Calculated properties

Formula  Space group  System  Functional  Site-averaged isomer shift δIS (rel. to InSb) [mm/s]
CuSb2Xe4F20  I-4  121Sb Mössbauer spectrum  r2SCAN+rVV10  9.90